First-principles data

ZnEt2 adsorbed on chlorinated α-Al2O3(0001), with 5.1 terminal Cl and 5.1 bridging OH per nm², coverage 0.73 × 10¹⁴ cm⁻², molecular state; r2SCAN+rVV10; shortest non-bonded adsorbate Zn to surface Cl distance 3.30 Å